Simulation summary

1. the reaction AlH3* + NiCl2* → AlH3Cl* + NiCl* on Al-terminated Ni2Al3(10-11): rev-vdW-DF2 (remark: this method puts whole depositions too far uphill) reaction energy relative to isolated adsorbed species, without coadsorbate interactions -0.03 eV
2. wurtzite ZnO(0001) surface bearing 5.6 bridging OH groups per nm², etch step *Zn + *OH + HCl(g) + H2O(g) → *Zn-Cl + H2O(g) + H2O(g) (HCl turning OH into H2O, with H2O as the proton's relay), 1.08 nm² slab model: RPBE//r2SCAN+rVV10 (remark: not checked against measurements; other bonds change too; the polar slab has an unscreened field) reaction energy from separated reactants to adsorbed products -2.31 eV
3. reaction HfHCpCl* → HfH(Cp)* + Cl* on Hf/N-terminated HfN(100): optB88-vdW//rev-vdW-DF2 (remark: this method puts whole depositions too far uphill) reaction energy relative to isolated adsorbed species, without coadsorbate interactions 0.47 eV
4. Ru(0001) surface step CH$_{3}$CH$_{2}$OH(a) → CH$_{3}$CH$_{2}$O(a) + H(a) (1.9 MeCp/nm² preadsorbed), lateral cell area: 1.59 nm²: RPBE//rev-vdW-DF2 (remark: not checked against measurements) reaction energy relative to isolated adsorbed species, without coadsorbate interactions -0.51 eV
5. hydroxylated monoclinic HfO2(-111), with 2.3 terminal OH and 2.3 bridging OH per nm², reaction O-SiH(NMe2)2* + H2O → O-SiH(NMe2)(OH)* + HNMe2 (co-reactant's ligand exchange; following O-H* + SiH(NMe2)3 → O-SiH(NMe2)2* + HNMe2; the grafted Si is bonded to one O of the surface), 1.31 nm² cell: HSE06-D3(BJ)//r2SCAN+rVV10 (remark: not checked against measurements; the by-product is still bonded) reaction energy from isolated reactants to adsorbed products (before desorption) -0.88 eV
6. bridged organosilica glass (SiCOH) with 25% CH$_{2}$ and 75% O bridges (simulated as Si$_{32}$C$_{16}$O$_{48}$H$_{32}$), reaction Si-C + H2S → Si-SH + H-C of one molecule with one Si-C bond, one bond chosen for product stability, 1.9 Å long, coordination 1 O + 3 C at the attacked Si and 2 H + 2 Si at the leaving C, angles to the bond at that C 108°, 109°, 117°: PBE0-D3(BJ) on r2SCAN+rVV10 geometries (remark: the same calculation in r2SCAN+rVV10 missed its lab check on reaction energies; the glass is a bond-switching model) energy change on reaction, starting from the free gas and the gas-free glass (negative when favoured) -0.74 eV
7. bare amorphous InGaZnO4, reaction WF6 → WF5* + F* (dissociative adsorption), 1.16 nm² cell: rev-vdW-DF2//r2SCAN+rVV10 (remark: not checked against measurements; one patch of a glass that a learned potential made; other bonds change too) product energy relative to the isolated reactants -2.07 eV
8. CH$_{3}$CNCH$_{3}$* → CH$_{3}$CNCH$_{2}$* + H* on Co/Si-terminated CoSi$_{2}$(110): RPBE//rev-vdW-DF2 (remark: not checked against measurements) reaction energy relative to isolated adsorbed species, without coadsorbate interactions 0.57 eV